compound & symmetry & method & result \\
\hline
Rb4H2ClF & P2/m & HSE06 & calculated minimum direct band gap 4.45 eV; bandgap calculated with spin–orbit coupling (SOC) 4.25 eV \\
C24H32N10O10Zn & P-1 & HSE06 & calculated minimum direct band gap 3.54 eV; bandgap calculated with spin–orbit coupling (SOC) 3.51 eV \\
Ce2UO6 & P-3m1 & HSE06 & calculated minimum direct band gap 0.28 eV \\
FrK2Sc(PO4)2 & P-3m1 & HSE06 & calculated minimum direct band gap 6.28 eV; bandgap calculated with spin–orbit coupling (SOC) 6.13 eV; calculated min. direct gap (incl. SOC) 6.25 eV \\
LaCe3O4Br4 & Amm2 & r2SCAN+rVV10 & calculated minimum direct band gap 0.58 eV \\
AlNb3(PO4)6 & R3 & HSE06 & calculated minimum direct band gap 4.54 eV; bandgap calculated with spin–orbit coupling (SOC) 4.49 eV \\
NaCdAlCl6 & P312 & HSE06 & calculated minimum direct band gap 5.74 eV; bandgap calculated with spin–orbit coupling (SOC) 5.62 eV \\
Sr3Si4 & P42/mnm & HSE06 & calculated minimum direct band gap 0.46 eV; bandgap calculated with spin–orbit coupling (SOC) 0.37 eV; calculated min. direct gap (incl. SOC) 0.45 eV \\